Computed values

Crystal; Symmetry; System; Theory; Unit-cell parameter a [Å]; c-axis lattice parameter [Å]; Average of the 4 shortest interatomic distances from the doping site [Å]; ΔV/V (per-atom volumes) [%]
ZnMgO2; P3m1; substitutional phosphorus impurity at the oxygen site (next to 3 Mg and 1 Zn), site fraction 1/18; DFT (r2SCAN); 3.294; 5.234; 2.346; 4.151